DFT results

When W_In-H complex near the a-Al2O3/a-In3GaZn2O8 interface (in the amorphous In3GaZn2O8, 6.5 Å away from interface 1) is calculated with TASK (remark: one site in one model; the glass itself may hold the carrier; the same calculation in HSE06 missed its lab check), the transition level above valence band of amorphous In3GaZn2O8 (+4/+3) is 1.32 eV. When an In vacancy with added H near the interface of amorphous HfO2 on amorphous In3GaZn2O8 (3.2 Å into the amorphous In3GaZn2O8 from interface 1) is calculated with r²SCAN (remark: one site in one model; the glass itself may hold the carrier; the same calculation in HSE06 missed its lab check), the transition level above valence band of amorphous In3GaZn2O8 (0/-2) is 0.46 eV.